DFT-r2SCAN gives CoIr<sub>2</sub>Ni<sub>3</sub> (Fddd) a density of states at the Fermi level with spin-orbit coupling of 0.95 per eV per atom and an E<sub>coh</sub> (SOC) of 5.17 eV atom⁻¹.
DFT-r2SCAN gives CGaHfSc<sub>2</sub> (P4/mmm) an ε<sub>2</sub>^inter(0.5 eV) of 0.47, an ε<sub>2</sub>^inter(0.75 eV) of 0.06, an ε<sub>2</sub>^inter(1 eV) of 0.45, an ε<sub>2</sub>^inter(1.25 eV) of 4.7, an ε<sub>2</sub>^inter(1.5 eV) of 12 and an ε<sub>2</sub>^inter(2 eV) of 19.